First-principles data

Task: estimate the DFT-PBEsol result for the neutral Au vacancy (V$_\text{Au}$) (8-fold site) in Au$_{4}$In$_{2}$Sb in P2$_{1}$/m (28-atom supercell, referenced to the pure elements).
Answer: energy of formation 0.53 eV

Task: estimate the DFT-r2SCAN result for a substitutional Cd impurity at the Mg site (Cd$_\text{Mg}$) (next to 3 Ir and 5 Rh) in Mg$_{4}$IrRh$_{3}$ in R$\bar{3}$m (site fraction 1/16).
Answer: density of states N(E) averaged over approximately E$_{F}$ ± 0.4 eV 0.685 states/eV per atom

Task: estimate the DFT-r2SCAN result for Sc3SnCN in P-3m1.
Answer: a-axis length 3.296 Å and unit cell dimension c 20.25 Å

Task: estimate the rVV10 result for Al$_{3}$GaTe$_{10}$ in P1 (remark: doubtful: it relaxed to a cell whose proportions differ from the given one's by over 8%).
Answer: volume 33.2 Å³ per atom